LiSr2CoN2 (P42/mnm), neutral Co vacancy, 24-atom cell, from the pure elements by MACE-MPA-0 (machine-learned potential) => defect formation energy 1.35 eV
cubic LiPd7 (Fm-3m), neutral V_Pd (next to 2 Li and 10 Pd), 32-atom cell, Pd-rich by optB88-vdW (remark: doubtful: it includes the strain energy of another functional's geometry) => defect formation energy 1.15 eV
triclinic AlAs5In5P (P1), neutral P_As (site 2 of 5), 24-atom cell, from the pure elements by PBEsol+D3 (remark: doubtful: it includes the strain energy of another functional's geometry) => defect formation energy 0.02 eV
rhombohedral ordered Ta0.5Nb0.5C (R-3m), neutral V_C, 28-atom cell, from the pure elements by PBE (remark: doubtful: it includes the strain energy of another functional's geometry) => defect formation energy 0.33 eV
zinc-blende AsIn (F-43m), neutral In_As, 32-atom cell, In-rich by MACE-MPA-0 (machine-learned potential) => defect formation energy 0.95 eV
2H-MoTe2, neutral H_i, 24-atom cell, Te-rich by r2SCAN (remark: doubtful: it includes the strain energy of another functional's geometry) => defect formation energy 0.80 eV
rhombohedral AlAuGa (R-3m), neutral V_Al, 24-atom cell, from the pure elements by PET-OMAD-S (machine-learned potential) => defect formation energy 1.43 eV
trigonal CHfW (P3m1), neutral V_W, 27-atom cell, from the pure elements by PBE (remark: doubtful: it includes the strain energy of another functional's geometry) => defect formation energy 4.01 eV